## monoclinic HfO2 in P21/c, La on Hf's site next to Y on Hf's site
HSE results
remark: the host may rearrange around La_Hf–Y_Hf(0)
pair binding energy ((La_Hf-Y_Hf)[0] from La_Hf[0] + Y_Hf[0], > 0 is attractive): 0.96 eV